DFT results

Task: estimate the r²SCAN+rVV10 result for GaMe3 adsorbed on Ge(100)-(2×1), with one SH and one H on each dimer, and every SH on the same side of the row (molecular adsorption, coverage 0.78 nm⁻²) (remark: at best metastable, as a reacted form is lower in r2SCAN+rVV10).
Answer: shortest Ga(adsorbate)-S(surface) bond length 2.63 angstrom and largest change in Ga-C bond length on adsorption 0.026 angstrom

Task: estimate the DFT-r2SCAN result for SiGe:Mg (F-43m, [Mg] = 1.5×10²¹ cm⁻³, 6.25% of the Si sublattice) (chemically ordered alloy, periodic neutral impurities, r2SCAN lattice of the undoped host, spin-orbit coupling neglected) (remark: not checked against measurements; one dopant per cell can't show mixed charge states).
Answer: ratio of free-hole concentration to dopant concentration 2